DFT results

- monoclinic CSi₄ [#12]: DFT-PBE lattice constant a 6.989 Å, lattice constant b 2.577 Å, lattice constant c 16.18 Å, density 2.893 g/cm³, mean distance to the nearest neighbour 2.144 Å, β of the conventional cell 101.5 °
- rhombohedral CHfNTi [#160], (112̄0) surface plane, film 6.3 angstroms in thickness: DFT-PBEsol surface energy 3.36 J/m²
- monoclinic Mg₄Se₃Te₅Zn₄ [#6]: DFT-PBE formation energy -0.74 eV per atom
- rhombohedral CIn₂Te [#160], (112̄0) surface plane, film 7.9 angstroms in thickness: DFT-PBEsol ionization potential 4.87 eV
- WSeTe [P63mc], Sn substituting for W, under -1.5% of biaxial strain in the (0001) plane, 1 in 8: DFT-PBE (remark: doubtful: it includes the strain energy of another functional's geometry) substitution energy 3.82 eV
- tetragonal GaLiO₂ [#123], (110) surface plane, film 6.4 angstroms in thickness: PBE+D3(BJ) ionization potential 5.66 eV
- Sn2GeSiO8 [Pmmm]: rigid-ion Morse (force field) shear modulus (Hill average) 122.3 GPa, Young's modulus (Hill average) 316.1 GPa, highest zone-centre vibration of the computed cell 937.1 cm⁻¹, Poisson's ratio (Hill average) 0.292, longitudinal speed of sound in a polycrystal 8.183 km/s, transverse speed of sound in a polycrystal 4.432 km/s
- tetragonal HfO₄Sn [#113], (100) surface plane, film 4.8 angstroms in thickness: DFT-PBEsol (remark: doubtful: it includes the strain energy of another functional's geometry) surface energy 1.35 J/m²
- rhombohedral Cl₆Li₂Re [#148], ultrathin sheet, 2 ML: PBE+D3(BJ) electron affinity 5.32 eV
- cubic AuF₃Mg [#221]: DFT-PBEsol density of states within about 0.4 eV of the Fermi level 0.977 states/eV per atom
- rhombohedral Al₇Cu [#166], (112̄0) surface plane, film 7.1 angstroms in thickness: EAM (force field) surface energy 1.12 J/m²
- orthorhombic C₄Mg₃Ni [#71], (010) surface plane, film 8.6 angstroms in thickness: DFT-PBE (remark: doubtful: it includes the strain energy of another functional's geometry) surface energy 0.53 J/m²
- orthorhombic CoNi₃Si₈ [#47], platinum at the nickel position (Pt_Ni) (site 2 of 2), 1/6 substitution: DFT-PBE (remark: doubtful: it includes the strain energy of another functional's geometry) substitution energy 0.05 eV
- CoAgAl4 [R-3m]: DFT (r2SCAN) density of states within about 0.4 eV of the Fermi level 0.463 states/eV per atom
- orthorhombic AlAs₃BIn [#44], (100) surface plane, film 7.6 angstroms in thickness: DFT-PBEsol surface energy 0.61 J/m²
- tetragonal Pd₄Se [#114]: PET-OMat-S (machine-learned potential) volume 16.2 Å³ per atom